First-principles data

NaBaPb6 (space group P4/mmm) by r2SCAN+rVV10 => net magnetic moment μ 0.00 μ_B/atom
LiCoGeF8 (space group P-1) by r2SCAN+U => net magnetic moment μ 0.00 μ_B/atom
InSeF (space group R3m) by r2SCAN+rVV10 => net magnetic moment μ 0.00 μ_B/atom
Li4Mn3O8 (space group F222) by r2SCAN+U => net magnetic moment μ 0.60 μ_B/atom
Na2AgBiO4 (space group P2/c) by r²SCAN => net magnetic moment μ 0.00 μ_B/atom
CuCd2Mn3O8 (space group P-1) by r²SCAN => net magnetic moment μ 0.71 μ_B/atom
CoMnO3(OH) (space group Pc) by r2SCAN+U => net magnetic moment μ 0.00 μ_B/atom
Ni2CoAlS4 (space group Cm) by r²SCAN => net magnetic moment μ 0.00 μ_B/atom
PbGeF6 (space group R-3) by r²SCAN => net magnetic moment μ 0.00 μ_B/atom
Mg3Ni4Al8 (space group Fm-3m) by PBEsol => net magnetic moment μ 0.00 μ_B/atom
Hg2Ge3S7 (space group P2) by r²SCAN => net magnetic moment μ 0.00 μ_B/atom
Ti3Se2S2Br4 (space group P2/m) by r²SCAN => net magnetic moment μ 0.00 μ_B/atom
C14 Laves phase ThMn2 by r²SCAN => net magnetic moment μ 0.05 μ_B/atom
LaRhIn2 (space group Cmcm) by PBE => net magnetic moment μ 0.00 μ_B/atom
Lu3TaO7 (space group C2221) by r2SCANh => net magnetic moment μ 0.00 μ_B/atom
hexagonal Laves phase WBe2 by r²SCAN => net magnetic moment μ 0.00 μ_B/atom